First-principles data

* monoclinic cadmium zinc selenide Cd2ZnSe3 [Cc, no. 9]: DFT (PBEsol) minimum optical phonon frequency ω_min at the Γ point (imaginary modes negative) 37.06 1/cm
* CaSnP2O8 [C2/m]: DFT (PBEsol) minimum optical phonon frequency ω_min at the Γ point (imaginary modes negative) 28.86 1/cm, ⟨ε∞⟩ 3.051, n∞ (orientational average) 1.747
* orthorhombic Ti-V-Ni-Pd compound Ti5VNiPd [Pmm2, no. 25]: hybrid DFT (HSE06) minimum optical phonon frequency ω_min at the Γ point (imaginary modes negative) 138.7 1/cm
* monoclinic TiHfS2Se2 [C2/m, no. 12]: optB88-vdW minimum optical phonon frequency ω_min at the Γ point (imaginary modes negative) -78.30 1/cm
* omega-phase Ti, +2.4% strain along the [1-100] axis, no transverse cell relaxation: DFT (PBEsol) minimum optical phonon frequency ω_min at the Γ point (imaginary modes negative) 128.9 1/cm
* Be3CdTe4 [P-43m], on the lattice of Be3ZnTe4: DFT (r2SCAN) minimum optical phonon frequency ω_min at the Γ point (imaginary modes negative) 63.54 1/cm
* tetragonal CdLi2SiTe4 [I-42m, no. 121]: PET-OMAD-S+D3(BJ) (machine-learned potential) minimum optical phonon frequency ω_min at the Γ point (imaginary modes negative) 34.38 1/cm
* Y4HfRu [P4/mmm]: hybrid DFT (HSE06) minimum optical phonon frequency ω_min at the Γ point (imaginary modes negative) 31.04 1/cm
* tetragonal yttrium gold silicide YAu2Si2 [I4/mmm, no. 139], +6.75% shear deformation between [110] and [001]: DFT (PBEsol) minimum optical phonon frequency ω_min at the Γ point (imaginary modes negative) 52.43 1/cm
* rhombohedral barium scandium bismuth oxide Ba2ScBiO6 [R-3, no. 148], (0001) plane strained biaxially by +1%: SevenNet-0 (machine-learned potential) minimum optical phonon frequency ω_min at the Γ point (imaginary modes negative) 38.12 1/cm
* Y2C electride: BEEF-vdW minimum optical phonon frequency ω_min at the Γ point (imaginary modes negative) 127.1 1/cm
* ceria (CeO2): DFT (r2SCAN) minimum optical phonon frequency ω_min at the Γ point (imaginary modes negative) 270.9 1/cm, Tr(κL)/3 at room temperature 14.10 W m-1 K-1, average lattice thermal conductivity of the isotopically pure crystal at room temperature 14.12 W m-1 K-1; vs observed: thermal conductivity 11.5 W/(m K) (ceramic, 310.9 K, bulk density 6.20 g/cm3)
* trigonal Mg2STe [P3m1, no. 156], (0001) plane strained biaxially by +2.25%: DFT (PBEsol) minimum optical phonon frequency ω_min at the Γ point (imaginary modes negative) 63.79 1/cm
* tetragonal Hf-Ti-Al compound HfTiAl2 [P4/mmm, no. 123], +4.5% shear deformation between [001] and [110]: PET-MAD-S 1.6 (machine-learned potential) minimum optical phonon frequency ω_min at the Γ point (imaginary modes negative) 200.2 1/cm
* cubic W [Pm-3n, no. 223], +1.5% equibiaxial strain in (001), other strain components zero: hybrid DFT (HSE06) minimum optical phonon frequency ω_min at the Γ point (imaginary modes negative) 92.66 1/cm
* cubic Ta-Mn-Ru compound TaMn4Ru [F-43m, no. 216], (111) plane strained biaxially by +2%: MACE-MPA-0 (machine-learned potential) minimum optical phonon frequency ω_min at the Γ point (imaginary modes negative) -33.03 1/cm
* cubic Sc-Hf-Mo compound ScHfMo4 [F-43m, no. 216], 2.5 GPa: PET-OMat-S (machine-learned potential) minimum optical phonon frequency ω_min at the Γ point (imaginary modes negative) 134.8 1/cm
* rhombohedral nickel silver oxide Ni3Ag3O4 [R-3m, no. 166]: PET-OMat-S (machine-learned potential) minimum optical phonon frequency ω_min at the Γ point (imaginary modes negative) 13.10 1/cm
* monoclinic SnW2S3Se3 [Cm, no. 8], (001) plane strained biaxially by -0.8%: r²SCAN+D3(BJ) minimum optical phonon frequency ω_min at the Γ point (imaginary modes negative) 52.76 1/cm
* tetragonal beryllium calcium oxide BeCa3O4 [I-42m, no. 121]: MACE-MPA-0 (machine-learned potential) (remark: doubtful: it relaxed to a cell whose proportions differ from the given one's by over 8%) minimum optical phonon frequency ω_min at the Γ point (imaginary modes negative) 182.1 1/cm
* NaY2AgSe4 [P2/m], -1% uniaxial strain along [010]: DFT (r2SCAN) minimum optical phonon frequency ω_min at the Γ point (imaginary modes negative) 24.01 1/cm
* hexagonal tungsten nitride WN [P63mc, no. 186]: hybrid DFT (HSE06) minimum optical phonon frequency ω_min at the Γ point (imaginary modes negative) -95.51 1/cm
* AsSeCl [P3m1], at 2 GPa: r²SCAN+D3(BJ) minimum optical phonon frequency ω_min at the Γ point (imaginary modes negative) 103.8 1/cm
* PtSi4C4Sn [P3m1]: DFT (r2SCAN) minimum optical phonon frequency ω_min at the Γ point (imaginary modes negative) 52.92 1/cm